At the DFT-PBEsol level, the band of the C-H stretch of CH bonded to two C and O (one mode per cell) at the reacting site after the step O-HfCl3* + iPrOH → O-HfCl2(OiPr)* + HCl (earlier: HfCl4 binds at O-H and loses Cl as HCl) on α-cristobalite SiO2(101) with 4.9 single silanols per nm² (1.6 nm² cell) (remark: not checked against measurements; another conformer than in r2SCAN+rVV10; the product may have lower forms) shows an infrared intensity (per cell, field normal to the surface) of 15 km/mol.
At the r2SCAN+rVV10 level, the band of the antisymmetric N-C stretch of CH3 bonded to N (one mode per cell) at the reacting site after the step SiMe3(NMe2) → SiMe3* + NMe2* on Si(100)-p(2×2) (clean, buckled dimers) (1.2 nm² cell) (remark: not checked against measurements; the product may have lower forms) shows an infrared intensity (per cell, field normal to the surface) of 1.5 km/mol.
According to r2SCAN+rVV10, the band of the twist of CH2 bonded to C and Ga (mixed with the rock of CH3 bonded to C; the lower in wavenumber of 2 such; one mode per cell) at the reacting site after the step O-H* + GaEt3 → O-GaEt2* + C2H6 on hydroxylated monoclinic HfO2(-111) with terminal and bridging OH densities of 2.3 and 2.3 nm⁻² respectively (1.3 nm² cell) (remark: not checked against measurements; the product may have lower forms) has an infrared intensity (per cell, field normal to the surface) of 0.3 km/mol.
At the DFT-PBEsol level, the band of the rock of CH3 bonded to Si (mixed with the antisymmetric Si-C stretch of CH3 bonded to Si; the 2nd highest in wavenumber of 4 such; one mode per cell) at the reacting site after the step SiMe3Cl → SiMe3* + Cl* on bare α-Al2O3(0001) (1.4 nm² cell) (remark: not checked against measurements; other bonds also changed, which the equation doesn't show; the product may have lower forms; rough, from few k-points) shows an infrared intensity (per cell, summed over both in-plane directions) of 70 km/mol.